Simulation summary

the gas-phase dissociative electron attachment e⁻ + WOCl4(SMe2) → WOCl3(SMe2) + Cl⁻ was studied in r2SCAN-D4//ωB97X-D3(BJ) (remark: not checked against measurements), where its thermochemical threshold energy at 0 K equals -0.97 eV.

Within PBE0-D3(BJ)//ωB97X-D3(BJ), the gas-phase dissociative ionization e⁻ + VO(OMe)3 → V(OMe)3 + O⁺ + 2 e⁻ (remark: not checked against measurements) is found to have a thermochemical threshold energy at 0 K of 19.73 eV.

the gas-phase dissociative ionization e⁻ + BMe2(O2CH) → BMe2 + O2CH⁺ (rearranged) + 2 e⁻ was studied in B2GP-PLYP-D3(BJ)//ωB97X-D3(BJ) (remark: not checked against measurements), where its thermochemical threshold energy at 0 K equals 13.09 eV.

the gas-phase dissociative ionization e⁻ + ZrMeF → ZrF⁺ + CH3 + 2 e⁻ was studied in r2SCAN-D4//ωB97X-D3(BJ) (remark: not checked against measurements; a ground state's spin is unsure), where its thermochemical threshold energy at 0 K equals 9.62 eV.

the gas-phase dissociative ionization e⁻ + Rh(allyl)(CO)2 → Rh(CO)2⁺ + allyl + 2 e⁻ was studied in PBE0-D3(BJ)//ωB97X-D3(BJ) (remark: not checked against measurements; a ground state's spin is unsure), where its thermochemical threshold energy at 0 K equals 11.03 eV.

the gas-phase dissociative ionization e⁻ + SnMeI2 → SnMeI + I⁺ + 2 e⁻ was studied in r2SCAN-D4//ωB97X-D3(BJ) (remark: not checked against measurements), where its thermochemical threshold energy at 0 K equals 11.99 eV.

the gas-phase ion-pair formation e⁻ + SnMe3(OH) → SnMe2(OH)⁺ + CH3⁻ + e⁻ was studied in r2SCAN-D4//ωB97X-D3(BJ) (remark: not checked against measurements), where its thermochemical threshold energy at 0 K equals 9.44 eV.

Within PBE0-D3(BJ)//ωB97X-D3(BJ), the gas-phase ion-pair formation e⁻ + PMe2(OSiMe3) → PMe2⁺ + OSiMe3⁻ + e⁻ (remark: not checked against measurements) is found to have a thermochemical threshold energy at 0 K of 9.34 eV.

Within ωB97M-V//ωB97X-D3(BJ), ion-pair production of F⁻ and the loosely bound complex [SF3Cl]⁺ from SF4Cl by electron impact in the gas phase (remark: not checked against measurements) is found to have a thermochemical threshold energy at 0 K of 8.86 eV.

Within B2GP-PLYP-D3(BJ)//ωB97X-D3(BJ), gas-phase dissociative attachment (e + InCl2(NC4H8) → NC4H8 + InCl2⁻) (ligand: pyrrolidino) (remark: not checked against measurements) is found to have a thermochemical threshold energy at 0 K of -0.96 eV.

Within r2SCAN-D4//ωB97X-D3(BJ), dissociative electron ionisation of an isolated GeHF2Cl molecule into GeHFCl⁺, atomic fluorine and 2 outgoing electrons (remark: not checked against measurements) is found to have a thermochemical threshold energy at 0 K of 13.91 eV.

Within r2SCAN-D4//ωB97X-D3(BJ), the gas-phase dissociative electron attachment e⁻ + SeMeCl → SeMe⁻ + Cl (remark: not checked against measurements) is found to have a thermochemical threshold energy at 0 K of 0.99 eV.

Within r2SCAN-D4//ωB97X-D3(BJ), the gas-phase dissociative electron attachment e⁻ + Nb(O)Me2 → NbMe2⁻ + O (remark: not checked against measurements; a ground state's spin is unsure) is found to have a thermochemical threshold energy at 0 K of 7.14 eV.

the gas-phase dissociative ionization e⁻ + Al(OEt)2 → Al(OEt) + OEt⁺ (rearranged) + 2 e⁻ was studied in PBE0-D3(BJ)//ωB97X-D3(BJ) (remark: not checked against measurements), where its thermochemical threshold energy at 0 K equals 9.01 eV.

the gas-phase dissociative electron attachment e⁻ + GeEtCl3 → GeEtCl2⁻ + Cl was studied in PBE0-D3(BJ)//ωB97X-D3(BJ) (remark: not checked against measurements), where its thermochemical threshold energy at 0 K equals 1.23 eV.

dissociative electron attachment to gas-phase SnOI2 yielding I⁻ and SnOI was studied in CCSD(T)//ωB97X-D3(BJ) (remark: not checked against measurements), where its thermochemical threshold energy at 0 K equals -1.02 eV.

Within PBE0-D3(BJ)//ωB97X-D3(BJ), the gas-phase dissociative electron attachment e⁻ + HfF(OH)3 → HfF(OH)2 + OH⁻ (remark: not checked against measurements) is found to have a thermochemical threshold energy at 0 K of 3.94 eV.

ion-pair dissociation of gaseous Ga(CF3) into Ga⁺ and CF3⁻ by electron impact was studied in PBE0-D3(BJ)//ωB97X-D3(BJ) (remark: not checked against measurements), where its thermochemical threshold energy at 0 K equals 7.17 eV.

Within CCSD(T)//ωB97X-D3(BJ), the reaction SiH2(NCO)(g) + e⁻ → SiH2⁺(g) + NCO⁻(g) + e⁻ (remark: not checked against measurements) is found to have a thermochemical threshold energy at 0 K of 9.49 eV.

Within B2GP-PLYP-D3(BJ)//ωB97X-D3(BJ), the reaction Ru(CO)3(NH3)(g) + e⁻ → Ru(CO)2(NH3)⁺(g) + CO(g) + 2e⁻ (remark: not checked against measurements) is found to have a thermochemical threshold energy at 0 K of 8.78 eV.

Within r2SCAN-D4//ωB97X-D3(BJ), loss of a neutral Fe atom on electron ionization of gaseous Fe(CO) to leave CO⁺ and 2 free electrons (remark: not checked against measurements; a ground state's spin is unsure; the neutral has a lower form) is found to have a thermochemical threshold energy at 0 K of 15.00 eV.

Within r2SCAN-D4//ωB97X-D3(BJ), the reaction Sc(SH)3(g) + e⁻ → Sc(SH)2⁺(g) + SH(g) + 2e⁻ (remark: not checked against measurements) is found to have a thermochemical threshold energy at 0 K of 10.53 eV.

Within ωB97M-V//ωB97X-D3(BJ), the gas-phase dissociative ionization e⁻ + Zr(SiMe3)Cl3 → ZrCl3 + SiMe3⁺ + 2 e⁻ (remark: not checked against measurements) is found to have a thermochemical threshold energy at 0 K of 8.48 eV.

Within B2GP-PLYP-D3(BJ)//ωB97X-D3(BJ), the gas-phase dissociative electron attachment e⁻ + i-C3F7OCH3 → CH3OCFCF3⁻ + CF3 (parent molecule: heptafluoroisopropyl methyl ether) (remark: not checked against measurements) is found to have a thermochemical threshold energy at 0 K of 2.22 eV.